We ran PBEsol ΔSCF on r2SCAN+rVV10 geometries on a C atom (in C4H10O3P; bonded to 2 H and 2 C; C-C 1.52 to 1.53 Å) of reacted BuPO3H2 (split into C4H10O3P (on Si) and H (on O)) on dehydrated a-SiO2 (strained, exposed Si sites, 1.4 free OH nm⁻²) (at a coverage of 0.69/nm²) (remark: not checked against measurements; one small patch, and a learned potential made the glass; the surface is metastable, as it has a lower form; other products may be lower) and found that its core-level C 1s binding-energy shift (relative to C bonded to 2 H and 2 C in gaseous BuPO3H2, 1.52 and 1.53 Å from its heavy neighbours) is 0.06 eV.